First-principles data

r²SCAN+rVV10 gives Pnma beryllium aluminate (101) grown on Pna21 magnesium silicon nitride (010) an interfacial work of separation of 2.27 J m⁻², a d_min (film–substrate) of 1.68 Å and an interfacial dipole of -0.173 eV.
DFT (r2SCAN) predicts that yttrium/a-HfSiO4 (remark: a learned potential made the glass; this method failed a lab check: effective work function on HfO₂) has an effective metal work function of 3.68 eV.